* cubic HfPtNiIn (F-43m), (110)-oriented surface, 11.3 Å thick film: HISS+SOC work function 4.33 eV
* SrZnGa2 (Cmcm), (001) surface, 13.4 Å film: optPBE-vdW calculated band gap 0.00 eV